Simulation summary

[HSE] HgMoO4 [C2/c], neutral Mo-on-Hg antisite, 24-atom cell: calculated largest gap near E_F = 1.403 eV, calculated highest occupied to lowest unoccupied eigenvalue gap = 0.000 eV, M_tot per cell = 2.001 Bohr magnetons, maximum spin magnetic moment on a single atom = 2.398 Bohr magnetons
[PBEsol+SOC] Ba3 Cl2 Er2 O5 [I4/mmm] (remark: doubtful): maximum spin magnetic moment on a single atom = 2.724 Bohr magnetons, maximum on-site orbital magnetic moment (absolute value) = 3.268 Bohr magnetons
[LDA] O1-NiO2 [P-3m1], Sb substituting for Ni, 1 in 9: calculated largest gap near E_F = 0.484 eV, calculated highest occupied to lowest unoccupied eigenvalue gap = 0.000 eV
[r²SCAN] InAlAsSb [P3m1], Sn substituting for In (next to 1 As and 3 Sb), 1 in 8 (remark: doubtful): substitution energy E_sub = 1.01 eV